First-principles data

crystal & case & method & remark & result \\
\hline
H-transfer step from adsorbed CHCHCHCHCHCHO to the Rh(100) surface, CHCHCHCHCHCHO* → CHCHCCHCHCHO* + H* & - & r2SCAN+rVV10//rev-vdW-DF2 & not checked against measurements & ΔE_rxn (species adsorbed separately) -0.35 eV \\
amorphous Hf2Si2O5N2 & reaction Si-N + HBr → Si-Br + H-N of one molecule with one Si-N bond, at one 1.78 Å bond picked for a low product and as typical, with the attacked Si bonded to 3 O and 1 N, and the leaving N to 3 Si at angles of 116° and 120° to the bond & r2SCAN+rVV10 & this method missed its lab check on reaction energies; a learned potential made the glass; the search is unsure in glasses with a metal; the molecule falls apart with next to no barrier & reaction energy relative to the gas-phase molecule and the pristine glass (negative = exothermic) -0.54 eV \\
HfHNF* → HfHF* + N* on the Hf/N-terminated HfN(100) surface & - & r2SCAN+rVV10//rev-vdW-DF2 & this method puts whole depositions too far uphill & ΔE_rxn (species adsorbed separately) 2.50 eV \\
Ru(10-10) with 1.1 F per nm² on its terrace & etch step *RuF4 + *F → RuF5(g) (the Ru is an adatom, and takes F from the terrace), 0.92 nm² cell & rev-vdW-DF2//r2SCAN+rVV10 & not checked against measurements; its electronic state is in doubt; other bonds change too; r2SCAN+rVV10's magnetism here may be an artefact & reaction energy to the adsorbed products, before desorption 0.02 eV \\
the reaction Cu(dmap)* + H* → Cu* + Hdmap* on Al/Cu-terminated θ-CuAl2(101) & Hdmap: 1-dimethylamino-2-propanol, dmap: 1-dimethylamino-2-propoxide & RPBE//rev-vdW-DF2 & this method puts whole depositions too far uphill & ΔE_rxn (species adsorbed separately) 0.70 eV \\
step in which adsorbed Ti(CH3)2 and adsorbed H react to give adsorbed Ti(CH3) and adsorbed CH4 on Si/Ti-terminated Ti5Si3(0001) & - & optB88-vdW//rev-vdW-DF2 & this method puts whole depositions too far uphill; the program warned about an electronic state & ΔE_rxn (species adsorbed separately) 1.26 eV \\
reaction Co(acac)3* → Co(acac)2* + acac* on Co/Si-terminated CoSi2(110) & acac: acetylacetonate & r2SCAN+rVV10//rev-vdW-DF2 & this method puts whole depositions too far uphill & ΔE_rxn (species adsorbed separately) -2.03 eV \\
dissociation of adsorbed CH2CH into adsorbed CH2 and CH on the Al-terminated Ni2Al3(10-11) surface & - & RPBE//rev-vdW-DF2 & not checked against measurements & ΔE_rxn (species adsorbed separately) -1.32 eV \\
(2×1)-reconstructed Si(100) surface with each dimer atom capped by a single Cl & etch step (*Si)2(*SiCl)SiCl + Cl(g) → Si-Cl-Si, with the radical bridging the two atoms whose bond has parted (Cl• breaking the Si-Si dimer bond; doped with As; As in place of a subsurface Si, two bonds from the site), 1.18 nm² cell & HSE06-D3(BJ)//r2SCAN+rVV10 & not checked against measurements; a state is metallic, and so sensitive to the k-mesh; for very heavy doping, and the dopant's effect is uncertain by about 0.1 eV; its electronic state is in doubt; without the halogen atom's spin-orbit coupling & energy change on forming the product from the separated reactants -1.30 eV \\
reaction ZrF4* + Al* → ZrF3* + AlF* on Al-terminated D023-ZrAl3(110) & - & rev-vdW-DF2 & this method puts whole depositions too far uphill & ΔE_rxn (species adsorbed separately) 1.01 eV \\
reaction H2* + Br* → HBr* + H* on Si-terminated ZrSi2(021) (axes c < a < b) & - & r2SCAN+rVV10//rev-vdW-DF2 & not checked against measurements & ΔE_rxn (species adsorbed separately) 1.10 eV \\
reaction CuI* + H* → Cu* + HI* on Al/Cu-terminated η2-CuAl(001) (axes b < c < a) & - & rev-vdW-DF2 & this method puts whole depositions too far uphill & ΔE_rxn (species adsorbed separately) 2.03 eV \\